Calculations on a Zn atom (bonded to 4 O; 3.20 Å from the defect) at an O vacancy holding one H (charge +1; as H on metal; the missing O was bonded to 1 In and 2 Ga; nearest metals Ga at 1.8 Å, Ga at 2.0 Å, In at 2.5 Å, In at 3.2 Å and Zn at 3.2 Å) in non-crystalline InGaZnO$_{4}$ formed by cooling at 270 kelvin per picosecond with HSE06 on r2SCAN geometries (remark: such values missed their lab check; a learned potential made the glass; includes a lasting rearrangement of the glass) yield a ⁶⁷Zn quadrupolar coupling constant C_Q of -24.6 MHz.